Simulation summary

Formula & Space group & Theory & Average partial charge on bismuth by Bader partitioning [e] & Average partial charge on arsenic by Bader partitioning [e] & Average partial charge on sulfur by Bader partitioning [e] \\
\hline
BiAs$_3$S$_6$ & P2$_1$/m & r²SCAN+rVV10 & 1.36 & 0.91 & -0.68 \\